DFT results

At the r²SCAN level, erbium on the aluminum site (4-fold site) in theta-Al2O3 [#12] (site fraction 1/24) shows a ΔE_sub of 0.80 eV.
According to HSE06, Bi substituting for Te (3-fold site) in Sn2Ge2Se3Te [Pm] (1 in 4) (remark: doubtful: it includes the strain energy of another functional's geometry) has a ΔE_sub of 1.50 eV.
At the GGA-PBEsol level, phosphorus on the tellurium site in Cd3 Hg1 Se2 Te2 [#38] (site fraction 1/8) shows a ΔE_sub of 1.30 eV.
At the HSE06 level, titanium on the tantalum site in Nb2 Ru5 Ta1 [#55] (site fraction 1/4) (remark: doubtful: it includes the strain energy of another functional's geometry) shows a ΔE_sub of -0.44 eV.
According to GGA-PBEsol, hafnium on the zirconium site in Co1 Rh1 Zr4 [#97] (site fraction 1/16) has a ΔE_sub of -0.01 eV.
At the r²SCAN level, silicon on the aluminum site in Al1 Mg1 Rh1 Zr1 [#216] (site fraction 1/8) shows a ΔE_sub of 0.83 eV.
According to GGA-PBEsol, cadmium on the germanium site in γ-Mg2GeO4 (site fraction 1/8) has a ΔE_sub of 6.49 eV.
At the GGA-PBEsol level, Cd substituting for Au in ZrAu2 [I4/mmm] (1 in 18) shows a ΔE_sub of 1.20 eV.
At the MACE-MPA-0 (machine-learned potential) level, palladium on the silicon site (site 2 of 3) in breyite (CaSiO3) [#2] (site fraction 1/6) shows a ΔE_sub of 9.49 eV.
According to GGA-PBEsol, phosphorus on the selenium site in Pb4 S1 Se1 Te2 [#166] (site fraction 1/4) has a ΔE_sub of 1.65 eV.
According to PET-OMAD-S (machine-learned potential), bismuth on the selenium site (3-fold site) in Cu1 K1 Se3 Zr1 [#63] (site fraction 1/18) has a ΔE_sub of 2.62 eV.
According to LDA, tin on the aluminum site in Al1 As3 In3 P1 [#6] (site fraction 1/4) (remark: doubtful: it includes the strain energy of another functional's geometry) has a ΔE_sub of 1.38 eV.
According to vdW-DF-C09, ruthenium on the palladium site in hexagonal PdTe (site fraction 1/16) (remark: doubtful: it includes the strain energy of another functional's geometry) has a ΔE_sub of 1.00 eV.
According to HSE06, indium on the zinc site (site 1 of 3) in Mg2 Se2 Te3 Zn3 [#8] (site fraction 1/9) has a ΔE_sub of 1.53 eV.
At the r²SCAN level, Ga substituting for Ti in Ba2TiO4 [P21/c] (1 in 4) shows a ΔE_sub of 6.25 eV.
According to HSE06, Rh substituting for Y in Y2C3N6 [P-1] (1 in 6) (remark: doubtful: it includes the strain energy of another functional's geometry) has a ΔE_sub of 7.87 eV.
At the r²SCAN level, V substituting for Ti (next to 12 Co, 2 Ta and 2 Ti) in Ti2TaMoCo8 [Pmm2] (1 in 4) (remark: doubtful) shows a ΔE_sub of 0.65 eV.
According to r2SCAN+rVV10, Bi substituting for Sc in SrSc2O4 [Cmcm] (1 in 12) has a ΔE_sub of 7.17 eV.
According to r2SCAN+SOC, tin on the tellurium site in hexagonal ZnTe [#186] (site fraction 1/18) (remark: doubtful: it includes the strain energy of another functional's geometry) has a ΔE_sub of 2.90 eV.
At the HSE06 level, aluminum on the cadmium site (site 4 of 4) in Cd4 S4 Te1 Zn1 [#160] (site fraction 1/16) shows a ΔE_sub of 0.21 eV.
According to r²SCAN, beryllium on the nickel site in Al2 Ni1 O4 [#141] (site fraction 1/4) (remark: doubtful: the run may have ended in a false, metastable or unconverged electronic or spin state) has a ΔE_sub of -4.84 eV.
At the HSE06 level, bromine on the tellurium site (next to 3 Ag and 3 Sb) in Ag4 Ge1 Sb3 Te8 [#166] (site fraction 1/16) shows a ΔE_sub of -0.30 eV.
According to HSE06, Ge substituting for Sn in SnHgS2 [P-3m1] (1 in 9) (remark: doubtful: it includes the strain energy of another functional's geometry) has a ΔE_sub of 0.78 eV.
At the GGA-PBEsol level, sulfur on the chlorine site (site 2 of 2) in Ag4 Br1 Cl3 [#121] (site fraction 1/12) shows a ΔE_sub of 1.23 eV.
At the r²SCAN level, Cl substituting for F in Rb2PbZnF6 [Fm-3m] (1 in 24) shows a ΔE_sub of 2.22 eV.
According to PET-OMat-S (machine-learned potential), iron on the tantalum site in L12 TaCo3 [#221] (site fraction 1/8) has a ΔE_sub of 1.64 eV.
According to TM, bismuth on the strontium site in Cu1 O3 Sr2 [#71] (site fraction 1/10) (remark: doubtful: it includes the strain energy of another functional's geometry) has a ΔE_sub of 3.85 eV.
According to r²SCAN, nitrogen on the arsenic site (site 2 of 2) in As2 In4 P1 Sb1 [#82] (site fraction 1/8) has a ΔE_sub of 1.95 eV.
At the HSE06 level, iridium on the hafnium site in cubic Hf3N4 (site fraction 1/12) (remark: doubtful: it includes the strain energy of another functional's geometry) shows a ΔE_sub of 7.54 eV.
At the SevenNet-0 (machine-learned potential) level, silver on the chromium site in MoSi2-type Cr2Al (site fraction 1/18) shows a ΔE_sub of 1.60 eV.
At the GAM level, niobium on the zirconium site in In1 Ti1 Zr2 [#123] (site fraction 1/16) shows a ΔE_sub of 0.43 eV.
At the GGA-PBEsol level, niobium on the vanadium site (site 2 of 2) in Mo1 Si8 V2 W1 [#10] (site fraction 1/4) shows a ΔE_sub of 0.04 eV.